DFT results

rhombohedral Cu4Al3 (No. 166) by MACE-MPA-0 (machine-learned potential) -> volume 13.8 Å³ per atom
monoclinic HfZr2SnS8 (No. 8), 2D sheet, 1L by r2SCAN+D3(BJ) -> cleavage energy 0.32 J/m²
alpha-AlF3, neutral Al vacancy, 32-atom supercell, Al-rich conditions by LDA (remark: doubtful: it includes the strain energy of another functional's geometry) -> formation energy 18.66 eV
tetragonal RuCuAl4 (No. 123), neutral Cu vacancy, 24 atoms/cell by AM05 -> density of states within about 0.4 eV of the Fermi level 0.401 states/eV per atom
W2HfMoS4Se4 (Pm) by PBE+D3(BJ) -> energy of mixing from WMoS2Se2 and WHfS2Se2 in the Pm structure -2.684 meV/atom
trigonal SnSi5C6 (No. 157) by PBE+D3(BJ) -> hole mass (harmonic mean over directions) 0.646 m_e
tetragonal AlFeCoNi (No. 139) by PBEsol -> magnetic moment 1.04 μB per atom
Fe3Ni4 (R-3m), Ga substituting for Fe (site 2 of 2), 8.33% Ga by PBEsol -> lattice constant a 2.475 Å, lattice constant c 42.61 Å, mean distance from the doped site to its 12 nearest neighbours 2.487 Å, change in volume per atom 0.467 %
monoclinic Mg6GaAl3O12 (No. 8) by MACE-MPA-0 (machine-learned potential) -> shear modulus (Hill average) 44.25 GPa, Young's modulus (Hill average) 121.0 GPa, highest zone-centre vibration of the computed cell 706.9 cm⁻¹, Poisson's ratio (Hill average) 0.367, longitudinal speed of sound in a polycrystal 7.968 km/s, transverse speed of sound in a polycrystal 3.650 km/s
WRuSi (P31m), As substituting for Si (3-fold site), 1 in 9 by r2SCAN+SOC (remark: doubtful: it includes the strain energy of another functional's geometry) -> substitution energy 1.10 eV
orthorhombic HfZrTiN3 (No. 44) by r²SCAN -> density of states within about 0.2 eV of the Fermi level 0.386 states/eV per atom
cubic Lu3ScAu4Sn4 (No. 215) by r2SCAN+rVV10 -> volume 23.3 Å³ per atom
tetragonal Co2NiRuSi8 (No. 123) by PBEsol -> density of states within about 0.4 eV of the Fermi level 0.402 states/eV per atom
B3N2As (Imm2), (100) surface, 4.3 Å film by LDA -> ionization energy 5.90 eV
monoclinic ordered Sc0.6In0.4N(1 0 0) surface (No. 12), thickness t = 14.0 Å by PBE -> work function 5.04 eV
orthorhombic FeNi3B2 (No. 42) by LDA (remark: not the ground state) -> density of states within about 0.2 eV of the Fermi level 0.780 states/eV per atom, spin polarisation near the Fermi level -29.84 %, largest spin moment on one atom 1.929 μB